{"compound": "ordered In0.5AlGa0.5O3", "space_group": "R3", "method": "GGA-PBEsol", "calculated density [g/cm3]": 5.663, "⟨dNN⟩ [Å]": 1.922, "cell length a [Å]": 5.031, "cell length c [Å]": 13.42, "average bond length from Al to its 6 closest atoms [Å]": 1.942, "average bond length from Ga to its 6 closest atoms [Å]": 2.007}